* polar orthorhombic (Pca21) Hf0.5Zr0.5O2 with Ba on 6.25% of the cation sites and compensating vacancies on 3.12% of the O sites, (001) thin film under 0% epitaxial strain, equal biaxial, one Hf15Zr15Ba2O62 SQS supercell, single-domain, Cartesian 1 along the longest lattice vector of the polar cell, 3 along +P with fluorite as the zero of polarization: DFT-LDA (remark: not checked against measurements) elastic constant C44 86 GPa, elastic constant C55 83 GPa, elastic constant C66 108 GPa